Simulation summary

Within PBEsol, orthorhombic Mo₃TaTi₂ (Cmmm, No. 65) ((001) biaxial strain, ε = +2%) is found to have a density of electronic states g(E) within roughly 0.2 eV on either side of the Fermi level of 1.011 states/eV per atom, a strain energy of 9.433 meV/atom and a direction-averaged in-plane stress σ_ip (positive for tension) of 5.024 GPa.